{"compound": "Sb2Se2Te", "space_group": "R3m", "system": "neutral Sb-on-Se antisite (6-fold site), under +3% of biaxial strain in the (0001) plane, 35-atom cell, from the pure elements", "method": "PBE+D3(BJ)", "formation energy [eV]": 1.2}
{"compound": "chromium(VI) oxide", "space_group": "Ama2", "system": "neutral oxygen vacancy defect (site 3 of 3), O-rich limit, 32-atom supercell", "method": "DFT-LDA", "remark": "doubtful: it includes the strain energy of another functional's geometry", "formation energy [eV]": 2.2}